Ga4SSe3 in Cm, #8, sheet, number of layers: 2 by DFT-LDA => computed electronic band gap 1.51 eV
Pd6MgIn in Cmmm by r²SCAN => electronic DOS in a window of about ±0.4 eV centered on the Fermi energy 0.686 states/eV per atom, Hill shear modulus 44.51 GPa, polycrystalline Young's modulus (Hill) 121.7 GPa, energy relative to the composition-weighted average of Pd3In and Pd3Mg in their I4/mmm forms 4.391 meV atom⁻¹, ν (Hill average) 0.367, polycrystalline longitudinal sound velocity 4.543 km/s
NiSi3Sr in I4mm, #107, (100) surface plane, 12.4-Å-thick slab by GGA-PBEsol => work function 3.77 eV
Co6Nb5Ta2 in R-3m, #166 by GGA-PBEsol => computed electronic band gap 0.00 eV